Calculated properties

Zr2GaB [R-3m], +1% isotropic strain within the (11-20) plane by r2SCAN+SOC => electronic DOS in a window of about ±0.2 eV centered on the Fermi energy 0.453 states/eV per atom, average Fermi velocity 4.776 10⁵ m/s, elastic strain energy 2.404 meV/atom, avg. in-plane stress (+ = tension) 2.083 GPa
TiWCSi [R3m], -2.4% isotropic strain within the (0001) plane by HSE06 hybrid DFT => electronic DOS in a window of about ±0.2 eV centered on the Fermi energy 0.641 states/eV per atom, average Fermi velocity 4.610 10⁵ m/s